formula & case & method & remark & 0/-1 trap level above the valence band edge of 4H-SiC [eV] \\
\hline
C dangling bond (backed by three Si, a C adatom over a second-layer C) near the interface of SiO2 on the polar faces of 4H-SiC & 0.4 Å inside the amorphous SiO₂ layer from interface 1, which it forms with the Si face ((0001)) of 4H-SiC & DFT-r2SCAN & one site in one model; one charge is only metastable; the same calculation in HSE06 missed its lab check & 2.85 \\